We ran GLLB-SC on Ga3N4Y in Pm and found that its theoretical min. direct gap is 2.564 eV.

We ran GGA-PBE on AgNb2Ni3 in R-3m and found that its D_calc is 9.109 g/cm^3, its average distance from each atom to its closest neighbor is 2.595 Å, its cell parameter a is 4.909 Å, its lattice parameter c is 12.31 Å and its average of the 12 shortest interatomic distances from the Ni site is 2.686 Å.

When B4CdH16Mn in Cmm2 is calculated with HSE, the largest local magnetic moment (spin contribution) is 3.962 μ_B.

When AlIn4N5 in I4/mmm is calculated with SevenNet-0 (machine-learned potential), the K0 is 178 GPa.

When a sheet of ZrSSe is calculated with optB88-vdW (remark: doubtful), the ionization energy is 5.97 eV.

When a nanosheet of magnesium iodide (MgI2) (+1.6% uniaxial strain in its plane, at right angles to a shortest lattice vector, other dimensions held) is calculated with PBE+D3(BJ), the electron affinity χ is 2.76 eV.

We ran GGA-PBEsol on IrSn2 in Fm-3m (at 1 GPa) and found that its average DOS within approximately ±0.2 eV of the Fermi level is 0.421 states/eV per atom and its Fermi-surface average of vF is 7.749 10⁵ m/s.

When AlAs4LiSn2 in I-4 (at 3 GPa) is calculated with GLLB-SC (remark: doubtful), the electron effective mass m* is 0.12 m_0.